Simulation summary

Q: What does PBEsol on rescaled r²SCAN geometries give for a free-standing 1.77 nm thick (001) film of NbAs (space group I41md) (12 atomic layers, unlike faces with the top one Nb-terminated, with 8.3 O atoms/nm² adsorbed in an ordered layer on the top face) (remark: not checked against measurements)?
A: The [E(slab + n O) − E(slab) − (n/2) E(O2)]/n without ZPE is -4.14 eV.

Task: estimate the RPBE on rescaled r²SCAN geometries result for a freestanding 0.75-nm-thick (100)-oriented thin film of cubic AlRu (space group Pm-3m) (5 atomic layers, Al-terminated on both sides, ordered O adlayer of 5.6 atoms/nm² on the top surface) (remark: not checked against measurements).
Answer: [E(slab + n O) − E(slab) − (n/2) E(O2)]/n without ZPE -2.74 eV

Task: estimate the DFT-r2SCAN result for a freestanding 1.07-nm-thick (111)-oriented thin film of cubic AlNi (space group Pm-3m) (13 atomic layers, Al-terminated on both sides, ordered O adlayer of 7.1 atoms/nm² on the top surface) (remark: not checked against measurements).
Answer: [E(slab + n O) − E(slab) − (n/2) E(O2)]/n without ZPE -2.97 eV

Task: estimate the PBEsol on rescaled r²SCAN geometries result for a freestanding 0.72-nm-thick (100)-oriented thin film of cubic Cu (space group Fm-3m) (4 atomic layers thick, top surface covered by an ordered oxygen overlayer at 7.8 atoms nm⁻²) (remark: not checked against measurements).
Answer: [E(slab + n O) − E(slab) − (n/2) E(O2)]/n without ZPE -2.03 eV

Q: What does RPBE on rescaled r²SCAN geometries give for a freestanding 0.99-nm-thick (110)-oriented thin film of tetragonal Al2Cu (space group I4/mcm) (9-atomic-layer slab with two Al-terminated surfaces, each cleaved 1.35 Å above the underlying Al layer, top side carrying an ordered O adlayer of 4.9 × 10¹⁴ atoms/cm²) (remark: not checked against measurements)?
A: The [E(slab + n O) − E(slab) − (n/2) E(O2)]/n without ZPE is -3.80 eV.

Q: What does PBEsol on rescaled r²SCAN geometries give for a freestanding 1.81-nm-thick (110)-oriented thin film of tetragonal MoSi2 (space group I4/mmm) (8 atomic layers thick, top surface covered by an ordered oxygen overlayer at 5.6 atoms nm⁻²) (remark: not checked against measurements)?
A: The [E(slab + n O) − E(slab) − (n/2) E(O2)]/n without ZPE is -3.25 eV.

Task: estimate the PBEsol on rescaled r²SCAN geometries result for a freestanding 2.99-nm-thick (0001)-oriented thin film of hexagonal Ru (space group P63/mmc) (14 atomic layers thick, top surface covered by an ordered oxygen overlayer at 7.9 atoms nm⁻²) (remark: not checked against measurements).
Answer: [E(slab + n O) − E(slab) − (n/2) E(O2)]/n without ZPE -2.91 eV

Q: What does RPBE on rescaled r²SCAN geometries give for a freestanding 0.69-nm-thick (111)-oriented thin film of cubic Al (space group Fm-3m) (3 atomic layers thick, top surface covered by an ordered oxygen overlayer at 7.3 atoms nm⁻²) (remark: not checked against measurements)?
A: The [E(slab + n O) − E(slab) − (n/2) E(O2)]/n without ZPE is -4.27 eV.